Computed values

rVV10 predicts that a P dopant on a S site (next to 3 Pt) in Sn2Pt3S2Se8 (P3m1, No. 156) (1 in 6) has a density of states N(E) averaged over approximately EF ± 0.4 eV of 0.213 states/eV per atom.

r2SCAN+D4 predicts that a neutral vacant Ga site (site 1 of 3) in Ga3BN3P (P3m1, No. 156) (32-atom cell, from the pure elements) has a defect formation energy of 6.1 eV.